First-principles data

A neutral Si-on-Ge antisite defect (Si<sub>Ge</sub>) in 2H-SiGe (36-atom simulation cell, Si-rich chemical potentials) was studied in DFT (LDA) (remark: doubtful: it includes the strain energy of another functional's geometry), where its formation energy equals 0.05 eV. a (0001)-oriented ReRu<sub>3</sub> surface [P6<sub>3</sub>/mmc] (6.4-Å-thick slab) was studied in optB88-vdW (remark: doubtful: it includes the strain energy of another functional's geometry), where its surface energy equals 2.88 J/m². a (001)-oriented B1 TaC surface (11.2-Å-thick slab) was studied in DFT-PBE (remark: doubtful: it includes the strain energy of another functional's geometry), where its surface energy equals 1.50 J/m². Experiment gives TaC (phase not stated) a mean surface energy of 1.29 J/m² (1373 K). The (110) surface of rock-salt LaSb [Fm-3m] (11.4 Å film) was studied in DFT-PBEsol, where its density of states within about 0.2 eV of the Fermi level equals 0.397 states/eV per atom. CaZn<sub>2</sub>Sb<sub>2</sub> [P-3m1] was studied in DFT-PBEsol, where its density of states within about 0.4 eV of the Fermi level equals 0.069 states/eV per atom. PbSi<sub>2</sub>Ge<sub>3</sub> [I-4m2] was studied in DFT-PBE, where its density of states within about 0.4 eV of the Fermi level equals 0.093 states/eV per atom. A neutral P vacancy in InB2P2As [I-4m2] (30-atom cell, from the pure elements) was studied in SevenNet-0 (machine-learned potential), where its formation energy equals 1.45 eV. Within DFT-PBEsol, a slab model of the (001) surface of SnGeO<sub>4</sub> (thickness ≈ 8 Å, indexed as {101} in the underlying tetragonal cell, Te substituted for the outermost O) is found to have a calculated band gap of 0.00 eV. Within PET-MAD-S 1.6 (machine-learned potential), a neutral vacant Se site (Va<sub>Se</sub>) (site 1 of 3) in NbWSSe<sub>3</sub> [P3m1] (24-atom supercell, referenced to the pure elements) (remark: doubtful: it includes the strain energy of another functional's geometry) is found to have a formation energy of 2.41 eV. The (0001) surface of K3P [P63/mmc] (19.4 Å film) was studied in DFT-PBEsol, where its electron affinity equals 1.63 eV. Within r2SCAN+D3(BJ), a (111)-oriented YTh<sub>3</sub> surface [Pm-3m] (5.7-Å-thick slab) (remark: doubtful) is found to have a density of states within about 0.2 eV of the Fermi level of 1.445 states/eV per atom. Within DFT-HSE06, a sheet of PbMnCl2I2 [P2/m] (1 layer) (remark: doubtful: the step to a band edge, which was taken from another method's bands, may not hold here) is found to have a calculated band gap of 3.66 eV.